Simulation summary

At the RPBE ΔSCF on r2SCAN+rVV10 geometries level, a C atom (in C4H10O3P; bonded to 2 H, C and P) of reacted BuPO3H2 (split into C4H10O3P (on Mo) and H (on O)) on Mo(110) with half a monolayer of O adsorbed at three-fold hollows in a (2×1) pattern (adsorbed at a surface density of 0.55 × 10¹⁴ per cm²) (remark: not checked against measurements; other products may be lower) shows a core-level C 1s binding-energy shift (relative to C bonded to 2 H, C and P in gaseous BuPO3H2, after adding the adsorbate-free surface's work function) of -0.53 eV.
At the PBEsol ΔSCF on r2SCAN+rVV10 geometries level, a C atom (bonded to 2 H and 2 C; C-C 1.52 Å) of intact adsorbed BuPO3H2 on a-SiO<sub>2</sub> (4.1 F/nm²) (adsorbed at a surface density of 0.69 × 10¹⁴ per cm²) (remark: not checked against measurements; one small patch, and a learned potential made the glass; the surface is metastable, as it has a lower form) shows a core-level C 1s binding-energy shift (relative to C bonded to 2 H and 2 C in gaseous BuPO3H2, 1.52 and 1.52 Å from its heavy neighbours) of 0.26 eV.
According to PBEsol ΔSCF on r2SCAN geometries, C on O's site next to Ga on Al's site in alpha-Al2O3 [R-3c] (charge +2, atom: C with 2 O at 1.52 to 1.56 Å, 1 Ga at 1.98 Å and 2 Al at 2.05 to 2.13 Å, part of the defect) (remark: such values missed their lab check; less sure, as charge may have moved towards the hole) has a C 1s XPS chemical shift vs. C on the Al site (q = +1) of -4.24 eV.